Simulation summary

We ran PBEsol on Sr3Fe3Si2SbO14 (P321) (spins parallel) and found that its net moment is 0.65 μB/atom.

When CoPt6In (P4/mmm, #123) (under biaxial strain of +1% in the (001) plane, other dimensions fixed) is calculated with r2SCAN (remark: not the ground state), the net moment is 0.43 μB/atom.

When Gd3SbO3 (C2/m) (at 10 GPa) is calculated with HSE06 (remark: not the ground state), the net moment is 3.00 μB/atom.

When Cs2NpI6 (Fm-3m, #225) is calculated with PBEsol, the net moment is 0.33 μB/atom.

When TaCo2Ni (I-4m2, #119) (+1.5% [100]/[001] shear strain) is calculated with HISS, the net moment is 0.68 μB/atom.

When MgV2O5 (Cmcm, #63) (under uniaxial strain of -2.4% in the [001] direction) is calculated with HSE06, the net moment is 0.25 μB/atom.

We ran v2-sregTM on WCo7 (Fm-3m) (+1% biaxial strain in the (001) plane) and found that its net moment is 1.04 μB/atom.

When Mn2Rh3Ge (P-3m1, #164) is calculated with rVV10, the net moment is 1.50 μB/atom.

When Co (Pm-3n) is calculated with PBEsol, the net moment is 1.66 μB/atom. When Co (hexagonal) is measured, the saturation moment per atom is 1.715 μB (saturation moment at 0 K).

When HgMn3S2Te2 (Cm, #8) (same cell size and shape as HgZn3S2Te2) is calculated with PBEsol, the net moment is 1.76 μB/atom.

When C10H8Cl2CuI2N2 (P-1, #2) (under uniaxial strain of +1.5% in the [100] direction) is calculated with r²SCAN-L, the net moment is 0.04 μB/atom.

We ran HISS on USiS (P4/nmm, #129) (+2.4% (001) biaxial strain) and found that its net moment is 0.66 μB/atom.

We ran PBEsol on D019 Fe3Ga (under biaxial strain of -3% in the (0001) plane, other dimensions fixed) and found that its net moment is 1.44 μB/atom.

We ran HSE06 on MnPt4CoNi3 (Imm2) (+2% biaxial strain in the (001) plane) and found that its net moment is 1.15 μB/atom.

When Ca2MnO3 (Immm) (+3.6% uniaxial strain along [010]) is calculated with r2SCAN, the net moment is 0.00 μB/atom.

When MgVF6 (P4/mmm, #123) (P4/mmm atomic arrangement with 33% mixed pairs) is calculated with PBEsol, the net moment is 0.13 μB/atom.

When cubic perovskite CaRuO3 is calculated with PBEsol, the net moment is 0.27 μB/atom.

When MnFeAu4Pd3 (P-1) (P-1 order with 100% unlike pairs) is calculated with r2SCAN, the net moment is 0.90 μB/atom.

When V3Te4 (C2/m, #12) (+4.5% [100]/[010] shear strain) is calculated with r2SCAN, the net moment is 0.96 μB/atom.

When Sc4TiCd5 (P4/mmm) is calculated with rMS-RPBEl, the net moment is 0.13 μB/atom.

We ran LDA (VWN) on ZrFe2In (P4/mmm, #123) and found that its net moment is 0.23 μB/atom.

We ran SCAN+rVV10 on VNbTaO6 (P42nm, #102) (remark: not the ground state) and found that its net moment is 0.33 μB/atom.

We ran BEEF-vdW on Mn3Ga (Fm-3m, #225) (remark: not the ground state) and found that its net moment is 1.00 μB/atom. Experimentally, Mn3Ga (cubic D0_3, Fm-3m) has a saturation moment per atom of 0.133 μB (film, 300 K, on V-buffered MgO, possible atomic disorder).

We ran v2-sregTM on CrSn2 (P6222, #180) (+0.75% (0001) biaxial strain) and found that its net moment is 0.88 μB/atom.